[DFT-PBE] Al2 As4 Ga3 In1 P2 in P1, P1 order with 50% unlike pairs: calculated band-gap energy = 1.05 eV
[PBE+D3(BJ)] Ga4SeS3 in P3m1, at 1 GPa: volume change = -2.771 %